{"formula": "beta-Ga2O3", "case": "iron substituting for gallium adjacent to tin substituting for gallium, charge +1, spin 5/2, on the Ga site with 6 O at a mean 2.00 Å and the Ga site with 6 O at a mean 2.00 Å, about C1 symmetry, nucleus: O with 2 Ga at 1.84 to 1.94 Å and 1 Fe at 1.96 Å, 1.96 Å from the atom with the most spin", "xc": "r2SCAN on HSE06 geometries", "¹⁷O NQCC [MHz]": 4.24, "spin density integrated over the atom's Voronoi cell [electrons]": 0.156}
{"formula": "ferroelectric LiTaO3", "case": "bismuth substituting for lithium", "xc": "DFT (r2SCAN)", "Bi–O nearest-neighbour bond length for charge +4 [angstrom]": 2.07, "Bi off-site displacement, q = +4 [angstrom]": 0.01, "Bi–O nearest-neighbour bond length for charge +2 [angstrom]": 2.24, "Bi off-site displacement, q = +2 [angstrom]": 0.31}
{"formula": "MgSiO3 with an amorphous structure", "case": "one Kr atom, at one cell's bottleneck, in a ring of 2 Mg, 3 Si and 5 O atoms, centred 1.69 Å from the nearest atom of the undisturbed glass, closest contact Kr to O 2.57 Å", "xc": "transition-state theory on r2SCAN+rVV10", "remark": "not checked against measurements; a learned potential made the glass; bonds of the glass change; counted from a lower form of the glass; uncertain by an order of magnitude or more; a real film may be far more permeable", "log₁₀[P/(mol m⁻¹ s⁻¹ Pa⁻¹)] (that cell, dilute gas, 25 °C)": -84.6, "log₁₀[P/(mol m⁻¹ s⁻¹ Pa⁻¹)] (that cell, dilute gas, 200 °C)": -58.7, "log₁₀[P/(mol m⁻¹ s⁻¹ Pa⁻¹)] (that cell, dilute gas, 400 °C)": -45.6, "log₁₀[P/(mol m⁻¹ s⁻¹ Pa⁻¹)] (that cell, dilute gas, 900 °C)": -32.4}
{"formula": "transition state in the aqueous oxidation of the Si-H bond of Si-H on the dimer of a nine-atom cage cut from Si(100) and capped with H (a cluster model of silicon) by peracetic acid", "case": "3 further explicit waters, etchant at 1 mol/L, one-step oxidation; at this point: Si-O forms, H-O forms, Si-H breaks, O-O breaks and H transfer", "xc": "ωB97M-V/SMD//B3LYP-D4", "Wiberg bond index of the Si–H bond to the leaving group": 0.66, "partial charge on the central Si from IAO population analysis [e]": 0.40, "q_IAO(leaving H) [e]": -0.10, "Wiberg bond index of the forming Si–O bond": 0.44}
{"formula": "substitutional Co on the Al site at the Σ7(321)[-111] symmetric tilt grain boundary in CsCl-type RuAl", "case": "1.0 solute atoms per nm²", "xc": "PBEsol + Landauer transport", "remark": "the same calculation in r2SCAN missed its lab check on pure metals' clean boundaries; what a magnetic solute adds depends strongly on the functional; may not be converged", "specific resistance, ↑ spin channel only [fΩ m²]": 2.02, "specific resistance of the spin-down channel [fΩ m²]": 2.06}
{"formula": "acetylacetone (enol) adsorbed on bare amorphous HfO2", "case": "coverage 0.84 per nm², reacted: split into C5H7O2 (on Hf) and H (on O), 1 O-H bond opened", "xc": "ωB97M-V//r2SCAN+rVV10", "remark": "not checked against measurements; one small patch, and a learned potential made the glass; other products may be lower", "reactive adsorption energy from the gas (negative if exothermic) [eV]": -2.95}
{"formula": "cubic diamond (C)", "case": "substitutional scandium, charge 0, spin 1/2, about Cs symmetry, nucleus: C with 4 C at 1.52 to 1.55 Å, 2.23 Å from the atom with the most spin, mean of 2 alike", "xc": "DD-PBE0 on HSE06 geometries", "isotropic ¹³C hyperfine coupling constant [MHz]": 28.7, "¹³C anisotropic hyperfine parameter b (A∥ = a + 2b) [MHz]": 3.72, "spin density integrated over the atom's Voronoi cell [electrons]": 0.030}
{"formula": "hexagonal NbB2", "sg": "P6/mmm", "case": "chlorine interstitial defect, another low site, Cl next to 2 B, 1.11 Å from the nearest ideal B site", "xc": "DFT (r2SCAN)", "remark": "the real crystal is probably full of vacancies, unlike this ideal one", "shortest Cl-B interatomic distance [angstrom]": 1.69}
{"formula": "shorted MIM capacitor with a wurtzite Al0.75Sc0.25N(0001) dielectric and V(110) electrodes", "case": "8 cation planes thick, ordered alloy with zigzag chains of the rarer cation, bcc V strained to fit the film, single domain", "xc": "RPBE on r2SCAN+rVV10 geometries", "remark": "not checked against measurements; the electrode is strained by up to 5.3%; an interface reacted", "through-thickness electric field in the film (positive along P, negative against it) [MV/cm]": 3.1}
{"formula": "a single Al adatom at a B step (with a triangular microfacet) of Re(0001)", "xc": "r2SCAN+rVV10", "remark": "this method missed its lab check on barriers", "hop barrier on the terrace at the top of the step [eV]": 0.261, "diffusion barrier for hopping along the lower step edge [eV]": 0.371, "hopping barrier for interlayer transport down the step, measured from the upper-edge site [eV]": 0.500, "Ehrlich–Schwoebel barrier for hopping (step-descent saddle energy minus terrace saddle energy) [eV]": 0.383, "push-out barrier for step descent, from the upper edge [eV]": 0.900, "ES barrier for descent by exchange, E_saddle(step) − E_saddle(terrace) [eV]": 0.783}
{"formula": "gaseous Ta(NEt2)", "case": "name: (diethylamido)tantalum", "xc": "G0W0@ωB97X-D3(BJ)//ωB97X-D3(BJ)", "remark": "not checked against measurements", "vertical ionization energy from occupied level 13 (counted from the HOMO, degenerate levels as one) [eV]": 16.5, "vertical ionization energy from occupied level 14 (counted from the HOMO, degenerate levels as one) [eV]": 18.9, "vertical ionization energy from occupied level 15 (counted from the HOMO, degenerate levels as one) [eV]": 21.0, "vertical ionization energy from occupied level 16 (counted from the HOMO, degenerate levels as one) [eV]": 23.0, "vertical ionization energy from occupied level 17 (counted from the HOMO, degenerate levels as one) [eV]": 24.4, "vertical ionization energy from occupied level 18 (counted from the HOMO, degenerate levels as one) [eV]": 27.5}
{"formula": "Ga_Si defect 5.1 Å beneath the Si/Ti-terminated (0001) surface of Ti5Si3", "xc": "RPBE on rescaled rev-vdW-DF2 geometries", "remark": "the same calculation in rev-vdW-DF2 missed its lab check on pure metals", "substitutional impurity formation energy (μ_Ga set by gaseous GaH3 minus 3/2 H2, μ_Si by bulk solid Si) [eV]": -0.28}
{"formula": "hydrogen at an interstitial site near the junction of orthorhombic-phase HfO2(100) and amorphous Al2O3", "case": "0.2 Å into the amorphous Al2O3 from interface 1, bonded to 1 O at charge +1, bonded to 2 Al at charge -1", "xc": "HISS", "remark": "one site in one model; a metastable level in HSE06; the H stays a proton, with its electrons on the stack's own atoms; the same calculation in HSE06 missed its lab check", "defect charge transition energy (+1/0) above the valence band edge of orthorhombic HfO2 [eV]": 6.17}
{"formula": "stibnite Sb2S3", "case": "vanadium substituting for antimony, on the 4c site with 5 S neighbours at a mean 2.70 Å", "xc": "hybrid DFT (HSE06)", "V–S nearest-neighbour bond length for charge -1 [angstrom]": 2.42, "V off-site displacement, q = -1 [angstrom]": 0.25, "V–S nearest-neighbour bond length for charge -3 [angstrom]": 2.47, "V off-site displacement, q = -3 [angstrom]": 0.25}
{"formula": "β-Si3N4(0001) with 6.0 NH2/nm² and 6.0 NH/nm²", "case": "band of the antisymmetric N-H stretch of NH2 bonded to Hf and Si (one mode per cell) at the reacting site after the step N-Hf(NH2)(NMe2)2* + NH3 → N-Hf(NH2)2(NMe2)* + HNMe2 (earlier: Hf(NMe2)4 binds at N-H and loses NMe2 as HNMe2, then NH3 replaces the grafted group's NMe2 with NH2, releasing HNMe2), 1.5 nm² cell", "xc": "r2SCAN+rVV10", "remark": "the product may have lower forms", "mean length of the bonds involved in the stretch [angstrom]": 1.015, "Cartesian force constant of the bonded pair projected onto the bond axis [eV/Å²]": 40.5}
{"formula": "amorphous In-Ga-Zn oxide (In:Ga:Zn = 1:1:2)", "case": "Zn atom (bonded to 4 O; 3.47 Å from the defect) at an O vacancy holding one H (charge -1; as H on metal; the missing O was bonded to 2 In and 2 Zn; nearest metals Zn at 1.9 Å, In at 2.1 Å, Zn at 2.7 Å, In at 3.0 Å and Ga at 3.2 Å)", "xc": "LAK on r2SCAN geometries", "remark": "such values missed their lab check; a learned potential made the glass; metals trap two of the electrons, and in HSE06 such forms are almost never as stable as charge +1", "⁶⁷Zn quadrupole coupling constant (C_Q) [MHz]": -30.6}
{"formula": "cubic Mo", "sg": "Im-3m", "case": "Al_Mo–S_Mo defect pair, 108-site supercell, 5.11 Å apart, on lattice sites 5.23 Å apart, sharing no host neighbours", "xc": "DFT (r2SCAN)", "remark": "this method missed its lab check on indium's pairs in Cu and Ag; may not be converged with the k-mesh", "binding energy E_b (positive values indicate an attractive interaction) [eV]": 0.032}
{"formula": "formation of [SiO(C7H4O3)(OH)2]²⁻ from [SiO2(OH)2]²⁻ and C7H6O3 in aqueous solution with release of H2O", "case": "ligand, in any protonation state: salicylate", "xc": "LC-ωPBE-D3(BJ)/SMD//B3LYP-D4 with no outer waters", "remark": "not checked against measurements, and ωB97M-V/SMD's mean absolute error on binding constants is 9.3 log units", "decadic logarithm of K_eq at 25 °C": 13.4}
{"formula": "fluorinated monoclinic ZrO2(-111) (F: 18.0 nm⁻²)", "case": "etch step HCl(g) → Cl (on 1 Zr) + H (on 1 O), with the surface's Zr-F, Zr-F and Zr-F formed, and F-Zr, Zr-F and Zr-F parted (HCl splitting its H-Cl bond, starting over Zr and O), 1.33 nm² cell", "xc": "HSE06-D3(BJ)//r2SCAN+rVV10", "remark": "not checked against measurements; a higher saddle may lie on the way; the saddle covers only a later part of the step; the surface is metastable, as it has a lower form", "E_a (from the adsorbed state) [eV]": 0.95, "transition-state energy relative to the separated reactants [eV]": 0.56, "overall forward barrier (maximum energy rise between any two states in reaction order) [eV]": 0.95}
{"formula": "a-SiO2 surface at a coverage of 4.1 F nm⁻²", "case": "etch step (*O)2SiF2 + CH3F(g) → (*O)SiF3 + *OCH3 (CH3F breaking the Si-O back bond; once the site has reacted with 1 HF), at the Si that starts bonded to F at 1.56, F at 1.57, O at 1.60 and O at 1.60 Å, whose 1.60 Å bond breaks, 1.45 nm² cell", "xc": "transition-state theory on rev-vdW-DF2//r2SCAN+rVV10", "remark": "r2SCAN+rVV10 missed its lab check on barriers; one patch of a glass that a learned potential made; one site of one small amorphous model; the surface is metastable, as it has a lower form", "log₁₀[r(1 Torr, 25 °C)/s⁻¹] for reaction from the gas phase (r per free site)": -32.2, "log₁₀[r(1 Torr, 250 °C)/s⁻¹] for reaction from the gas phase (r per free site)": -17.6, "log₁₀[r(1 Torr, 600 °C)/s⁻¹] for reaction from the gas phase (r per free site)": -9.7, "log10 k (k in s⁻¹, reaction from the adsorbed state, 25 °C)": -25.7, "log10 k (k in s⁻¹, reaction from the adsorbed state, 250 °C)": -9.6, "log10 k (k in s⁻¹, reaction from the adsorbed state, 600 °C)": -1.0}
{"formula": "CH3(ads) on Rh(211) with an initial EtCp coverage of 1.7 per nm²", "case": "1.78 nm² cell", "xc": "r2SCAN+rVV10//rev-vdW-DF2", "remark": "the same calculation in rev-vdW-DF2 missed its lab check on clean surfaces; the slab's lower magnetic state isn't used; the clean surface's cell may differ in width", "change in adsorbate binding energy from the clean surface (positive = weakened, negative = strengthened) [eV]": 0.03}
{"formula": "unmodified β-Mo2N(001) surface", "case": "etch step *NH + HF(g) → F (on 1 Mo) + *NH-H (HF splitting its H-F bond; once the site has reacted with 1 HF), 1.44 nm² cell", "xc": "RPBE//r2SCAN+rVV10", "remark": "not checked against measurements; its electronic state is in doubt; r2SCAN+rVV10's magnetism here may be an artefact; the surface is metastable, as it has a lower form", "initial-state adsorption energy E_ads (negative values indicate binding) [eV]": -0.34, "reaction energy relative to the separated reactants [eV]": -1.08}
{"formula": "Al(dmap)(CH3)2 adsorbed on Al-terminated Ni2Al3(10-11)", "case": "dmap: 1-dimethylamino-2-propoxide", "xc": "rev-vdW-DF2", "intramolecular Al–N bond length of the adsorbed species [angstrom]": 2.13, "d_max(C-N) within the adsorbate [angstrom]": 1.48}
{"formula": "perovskite CaTiO3 with 2 K for Ca and 1 O vacancy in 8 formula units", "case": "lowest arrangement found, stress-free, space group Pm, pseudocubic axes a ≤ b ≤ c", "xc": "DFT-PBEsol", "remark": "the same calculation in PBEsol on the r2SCAN+rVV10 structure missed its lab check", "optical dielectric constant along the a axis": 5.92, "b-axis optical permittivity": 6.02, "c-axis electronic dielectric constant": 5.83}